InGaZnO₄ (amorphous, quench rate = 270 K/ps), In atom (neighbours O at 2.12, 2.18, 2.20, 2.21 and 2.32 Å; nearest metal Ga at 3.02 Å; 3.52 Å from the defect) at an O vacancy holding one H (charge 0; as H on metal; the missing O was bonded to 2 In and 2 Zn; nearest metals Zn at 1.9 Å, In at 2.0 Å, In at 2.5 Å, Zn at 2.8 Å and In at 3.5 Å)
functional: DFT-r2SCAN
remark: a learned potential made the glass; this form is never the stable one in HSE06
net s spin on the atom (in its PAW sphere): 0.008 electrons
net p spin on the atom (in its PAW sphere): 0.025 electrons
net d spin on the atom (in its PAW sphere): 0.017 electrons

gaseous MnCp(CO)2(NH3)
functional: ωB97M-V//PBE0-D3(BJ)
ground-state spin multiplicity: 1

SiO2 on Si(001) under 1.5% biaxial compression, Si dangling bond (backed by three Si, a centre of the Pb family) near the interface, depth 0.9 Å in Si at interface 1, E_F at the Si valence-band maximum, relative to isolated H₂ molecules
functional: DFT-HSE06
remark: one site in one model; not checked against measurements
formation energy from the H-passivated site (charge +1): 1.24 eV
formation energy from the H-passivated site (charge 0): 1.15 eV
formation energy from the H-passivated site (charge -1): 1.87 eV

the gas-phase dissociation SiMe3(NHMe)⁺ → SiMe3⁺ + NHMe
functional: ωB97M-V//ωB97X-D3(BJ)
remark: not checked against measurements
dissociation energy at 0 K: 2.44 eV

electron-induced heterolytic cleavage SnH₃I → SnH₂I⁺ + H⁻ in the gas phase
functional: PBE0-D3(BJ)//ωB97X-D3(BJ)
remark: not checked against measurements
thermochemical threshold energy at 0 K: 9.94 eV

aqueous cleavage of the Si-C bond of Si(CH2SiH3)(OH)2-CH2SiH3 (a cluster model of SiC or SiCO) by water (helped by H2PO4⁻), dissociative route in 1 M etchant with 3 extra explicit solvent waters
functional: LC-ωPBE-D3(BJ)/SMD//B3LYP-D4
remark: this method missed its lab check; the change with temperature is unreliable
log10 of the Eyring rate per bond in s⁻¹ (80 °C, 1 mol/L of etchant): -11.1
log10 of the Eyring rate per bond in s⁻¹ (160 °C, 1 mol/L of etchant): -8.6

Si–O bond cleavage in SiF₃-OSiH₃ (SiO₂ cluster model) by HF with acetic acid in aqueous solution, 3 additional explicit water molecules, 1 M preassociated etchant, associative pathway
functional: LC-ωPBE-D3(BJ)/SMD//B3LYP-D4
remark: this method missed its lab check
Gibbs energy of the product complex relative to the separated reactants (25 °C): 5.2 kJ/mol

HF₂⁻-induced rupture of the Ge–Ge bond in the model germanium cluster Ge(GeH₃)(OH)₂-GeH₃ in water with NH₄⁺ present, 3 additional explicit water molecules, 1 M preassociated etchant, direct pathway without adduct formation
functional: PBE0-D3(BJ)/SMD//B3LYP-D4
remark: this method missed its lab check; the change with temperature is unreliable; ωB97M-V's barriers for Ge and SiGe are far above those from measured etch rates
log10 of the Eyring rate per bond in s⁻¹ (80 °C, 1 mol/L of preassociated etchant): -7.4

the reaction MoO(NH)Cl4* + H* → MoO(NH)Cl3* + HCl* on Mo/N-terminated β-Mo2N(001)
functional: harmonic transition-state theory on rev-vdW-DF2
remark: this method missed its lab check on barriers; a much lower path may exist; only an estimate, as no saddle converged; further bonds break past the saddle
log10 of the forward rate constant in s⁻¹ (200 °C, per site at unit coverages): -12.1
log10 of the forward rate constant in s⁻¹ (300 °C, per site at unit coverages): -7.5
log10 of the forward rate constant in s⁻¹ (400 °C, per site at unit coverages): -4.4
log10 of the backward rate constant in s⁻¹ (300 °C, per site at unit coverages): -13.1

5-layer stack of MoS2 in AbA BcB CaC BcB AbA stacking, bottom-up stacking notation, uppercase anions
functional: optB86b-vdW
remark: not checked against measurements
valence band maximum relative to the vacuum above: -5.414 eV
conduction band minimum relative to the vacuum above: -4.445 eV

clean (100)-oriented TiN surface, reaction MoOCl4 → MoOCl3* + Cl*, cell footprint 1.16 nm²
functional: optB88-vdW//r2SCAN+rVV10
remark: not checked against measurements; other bonds change too
reaction energy (from the separated reactants to the adsorbed products): -5.67 eV

Ga₂O₃ (amorphous), Ga atom (neighbours O at 1.89, 1.90, 2.00, 2.01 and 2.06 Å; nearest metal Ga at 2.96 Å; 2.02 Å from the defect) at an O vacancy (charge +1; the missing O was bonded to 3 Ga; nearest metals Ga at 1.7 Å, Ga at 1.9 Å, Ga at 2.0 Å, Ga at 3.1 Å and Ga at 3.4 Å)
functional: HSE06 on r2SCAN geometries
remark: not checked against measurements; a learned potential made the glass; this method's Ga and In couplings were 30 to 70% too small in two measured radicals; the isotropic part lacks core polarization; this form is never the stable one in HSE06
isotropic ⁶⁹Ga hyperfine coupling: 124 MHz
principal ⁶⁹Ga hyperfine value (smallest in size): 116 MHz
principal ⁶⁹Ga hyperfine value (middle in size): 117 MHz
principal ⁶⁹Ga hyperfine value (largest in size): 140 MHz

Pca2₁ ZrO₂ with Mg on 3.12% and Nb on 6.25% of the cation sites, zero stress, single Zr₂₉Nb₂MgO₆₄ SQS, single domain, axis 1 ∥ long axis, axis 3 ∥ P (fluorite reference)
functional: DFT-HSE06
remark: not checked against measurements
elastic constant C44: 86 GPa
elastic constant C55: 76 GPa
elastic constant C66: 115 GPa

gaseous AlMe2(tBu)⁻, doublet, anion of: (tert-butyl)dimethylaluminium
functional: ωB97X-D3(BJ)
remark: the ion is at best metastable
Hirshfeld charge on the Al atom: 0.11 e
Hirshfeld charge on each methyl ligand: -0.34 e
Hirshfeld charge on the tert-butyl ligand: -0.42 e
Hirshfeld spin population on the Al atom: 0.72
Hirshfeld spin population on each methyl ligand: 0.08
Hirshfeld spin population on the tert-butyl ligand: 0.12

a-Al₂O₃ (7.2 OH/nm²), reaction MoCl5 → MoCl4* + Cl* at a full inhibitor layer of benzotriazole (bound by benzotriazole + OH* → C6H4N3* + H2O; 3.6 per nm²), at a gas pressure of 10 Pa, in a 1.11 nm² simulation cell
functional: transition-state theory on r2SCAN+rVV10
remark: not checked against measurements; a structure isn't fully relaxed; from a constrained structure, not a true saddle; one patch of a glass that a learned potential made; the slab has a lower form; the top may be a constrained point on the way into the layer; with estimated vibrations
log10 of the prefactor of the reaction from the adsorbed state in s⁻¹ (400 °C): 10.3
log10 of the rate constant of the reaction from the adsorbed state in s⁻¹ (400 °C): -16.9

first transition state in the aqueous cleavage of the Ge-O bond of GeCl(OH)2-OGeH3 (a cluster model of GeO2) by acid hydrolysis with H3O⁺, 3 further explicit waters, etchant at 1 mol/L, associative path; at this point: Ge-O forms and H transfer
functional: B3LYP-D4/C-PCM
Ge-O distance (bond to the leaving group): 1.841 Å
magnitude of the imaginary frequency: 485 cm-1
Ge-O distance (forming bond): 2.282 Å
angle between the forming bond and the bond to the leaving group: 175 degrees

Si-I, substitutional N dopant adjacent to a C interstitial, most favourable atomic arrangement for each defect charge
functional: DFT-r2SCAN
transition level above valence band (+1/0): 0.15 eV
pressure coefficient of the transition level's height above the valence band (+1/0): -13 meV/GPa
pressure coefficient of the transition level's depth below the conduction band (+1/0): -4 meV/GPa

organosilicate glass (SiCOH) with two methyl groups to three Si (modelled as Si27C18O45H54), reaction Si-O + HF → Si-F + H-O of one molecule with one Si-O bond, at one 1.63 Å bond picked for a low transition state, with the attacked Si bonded to 3 O and 1 C, and the leaving O to 2 Si at an angle of 134° to the bond
functional: transition-state theory on r2SCAN+rVV10
remark: not checked against measurements; the glass is a bond-switching model; the highest of 2 saddles; no tunnelling or back reaction
log10 of the prefactor in s⁻¹ (including the zero-point term, 900 °C): 12.3

a-HfO₂ (6.7 OH/nm²), Hf atom (bonded to 4 O, and to 3 O of the surface) of intact adsorbed Hf(OMe)4, adsorbed at an areal density of 0.84/nm²
functional: PBEsol ΔSCF on r2SCAN+rVV10 geometries
remark: not checked against measurements; one small patch, and a learned potential made the glass; less sure for a transition metal in a compound
core-level Hf 4f7/2 binding-energy shift (relative to Hf bonded to 4 O in gaseous Hf(OMe)4): -0.33 eV

the gas-phase reaction Ag(hfac)(N2) → Ag(hfac) + N2, hfac: hexafluoroacetylacetonato
functional: a collision-limit estimate on ωB97M-V//PBE0-D3(BJ)
remark: not checked against measurements; at the collision or kT/h limit
log10 of an upper bound on the high-pressure rate constant in s⁻¹ (200 °C): 13.0
log10 of an upper bound on the high-pressure rate constant in s⁻¹ (300 °C): 13.1
log10 of an upper bound on the high-pressure rate constant in s⁻¹ (400 °C): 13.1

4H-SiC, B on the Si site adjacent to a H interstitial, most favourable atomic arrangement for each defect charge
functional: DFT-HSE06
remark: not checked against measurements
lowest principal value of the elastic dipole (positive if it expands the crystal) (charge 0): -8.1 eV
middle principal value of the elastic dipole (positive if it expands the crystal) (charge 0): -8.1 eV
highest principal value of the elastic dipole (positive if it expands the crystal) (charge 0): 10.1 eV

H-free amorphous silicon oxycarbide with 9 at.% C (Si₄₂C₁₀O₆₄ model), reaction Si-O + NH3 → Si-NH2 + H-O of one molecule with one Si-O bond, 3 typical bonds, averaged
functional: r2SCAN+rVV10
remark: barely checked against measurements; the glass is a bond-switching model; probably about 0.2 eV too low, to judge by coupled cluster on molecules; at some sites the attacked bond doesn't fully break
transition-state energy (relative to the free gas and the empty glass): 1.52 eV

the aqueous reaction NH2OH + Si(OH)3(CH2SiH3) → SiH3(CH3) + Si(OH)3(ONH2), undissociated molecules at 1 mol/L in pure water, no explicit solvent
functional: ωB97M-V/SMD//B3LYP-D4
remark: checked against only a few measurements
Gibbs energy of reaction at 25 °C: -81.7 kJ/mol
electronic energy of reaction: -79.4 kJ/mol

gas-phase dissociative electron attachment e⁻ + ZrCl3(acac) → ZrCl3⁻ + acac, acac: acetylacetonato
functional: B2GP-PLYP-D3(BJ)//ωB97X-D3(BJ)
remark: not checked against measurements; a ground state's spin is unsure; spin-contaminated
thermochemical threshold energy at 0 K: 4.08 eV

θ-TaN (P-6m2), In migration by the vacancy mechanism, path: the lowest for long-range travel within one plane, on Ta's site, paired with a vacancy of Ta
functional: DFT-r2SCAN
remark: not checked against measurements
migration barrier: 4.00 eV

MoOI(a) → MoI(a) + O(a) on the Si-terminated (110) face of Mo₃Si
functional: RPBE//rev-vdW-DF2
remark: this method puts whole depositions too far uphill
reaction energy (each species adsorbed separately): 0.25 eV

aqueous-phase deprotonation step [Ta(HPO₄)(OH)₃(H₂O)₂] → [Ta(HPO₄)(OH)₄(H₂O)]⁻ + H⁺, ligand, in any protonation state: phosphate
functional: PBE0-D3(BJ)/SMD//B3LYP-D4 with no outer waters and a literature proton hydration energy
remark: the same calculation in ωB97M-V/SMD missed its lab check; the method's mean absolute error on like measurements is 4.1 log units
pKa at 25 °C: 2.4

Al₇InN₈ (Cm), Cd on the In site, ordered alloy
functional: DD-RSH-CAM
remark: a lower state may be missing; a further charge may be stable; this method missed its lab check
highest stable charge: 2 e
lowest stable charge: -1 e

reaction Mo(C6H6)(CO)3* + O* → Mo(CO)3* + cyclo[CH(O)CHCHCHCHCH]* on Mo(110)
functional: RPBE//rev-vdW-DF2
remark: only an estimate, as no saddle converged
activation barrier from the separately adsorbed reactants: 3.62 eV

amorphous indium gallium oxide (In:Ga = 1:2 in atomic ratio) with interstitial oxygen, peroxo site, q = 0 geometry: d(O–Ga) = 1.95 Å, d(O–In) = 2.36 Å, d(O′–Ga) = 1.91 Å, d(O′–In) = 2.17 Å
functional: DFT-r2SCAN
remark: a learned potential made the glass; not checked against measurements, and a related check on crystals missed; one site in one model; includes a lasting rearrangement of the glass
transition level above valence band (0/-2): 0.55 eV

Si adatom on Si/Ti-terminated C54 TiSi2(100), ideal cut, with a the shortest axis and c the longest
functional: RPBE
remark: not checked against measurements; this ideal face wouldn't be stable in equilibrium
effective formation energy (against the bulk, stoichiometric crystal at 300 °C): -1.22 eV

Rh₂BaP₂ (I4/mmm), DFT-r2SCAN optimised crystal structure
functional: HSE06 + Boltzmann transport with a constant mean free path
remark: the same calculation in r2SCAN missed its lab check; a component's sign depends on the scattering that is assumed
ordinary weak-field Hall coefficient at 295 K (negative if electron-like) (field along a): -0.362 ×10⁻¹⁰ m³/C
ordinary weak-field Hall coefficient at 295 K (negative if electron-like) (field along c): -1.19 ×10⁻¹⁰ m³/C
ordinary weak-field Hall coefficient at 295 K (negative if electron-like) (averaged over directions): -0.636 ×10⁻¹⁰ m³/C